Calculated properties

Calculations on Bi2 O7 Te2 (space group No. 12) (+2% uniaxial strain along [100]) with TASK yield a computed direct gap E_g,dir of 4.245 eV.
Calculations on Al1 As4 Ga1 In4 Sb2 (space group No. 1) with M06-SX yield a computed direct gap E_g,dir of 0.519 eV.
Calculations on Cd4MgSe4Te (space group Imm2) with r2SCAN+rVV10 yield a computed direct gap E_g,dir of 1.170 eV.
With TASK, we obtain for LiSr2AgO4 (space group P4/mmm) (+3% uniaxial strain along [001]) a computed direct gap E_g,dir of 1.472 eV.
Calculations on Na2 Ra1 S4 Si1 (space group No. 121) with r2SCAN yield a computed direct gap E_g,dir of 3.441 eV.
With HSE06, we obtain for HP3-SiS2 a computed direct gap E_g,dir of 4.301 eV.
Calculations on Mg2 Pb1 Sb4 Si1 (space group No. 82) (+1.6% biaxial strain in the (001) plane, other dimensions held) with HSE12 yield a computed direct gap E_g,dir of 0.930 eV, a strain-induced change in total energy of 4.845 meV/atom and a direction-averaged in-plane stress σ_ip (positive for tension) of 1.434 GPa.
Calculations on Al4 S1 Se1 Te2 (space group No. 160) with vdW-DF-C09 yield a computed direct gap E_g,dir of 1.317 eV.
Calculations on Cd1 S2 Se2 Zn3 (space group No. 160) (on the lattice of MgZn3S2Se2) with LDA yield a computed direct gap E_g,dir of 0.720 eV.
Calculations on Au1 Cu2 S4 Sb1 (space group No. 121) (+2% uniaxial strain along [001]) with HSE06 (remark: doubtful) yield a computed direct gap E_g,dir of 0.542 eV.
With mTASK, we obtain for Cd5 Hg2 S6 Se1 (space group No. 44) a computed direct gap E_g,dir of 1.517 eV.
With r2SCAN, we obtain for Al4 N3 P1 (space group No. 6) a computed direct gap E_g,dir of 1.025 eV.
With HSE06, we obtain for Al2 In1 N4 Sc1 (space group No. 166) (at 7.5 GPa) a computed direct gap E_g,dir of 3.630 eV.
With B3PW91, we obtain for orthorhombic LaTaO4 a computed direct gap E_g,dir of 5.257 eV.
Calculations on Ga1 N1 (+2% biaxial strain in the (11-20) plane) with GLLB-SC yield a computed direct gap E_g,dir of 2.751 eV. Experimentally, unstrained Ga1 N1 (P63mc) has a band gap of 3.4 eV (bulk).
Calculations on zinc-blende SiGe (space group F-43m) (+3.6% uniaxial strain along [001], other dimensions held) with LDA yield a computed direct gap E_g,dir of 1.246 eV.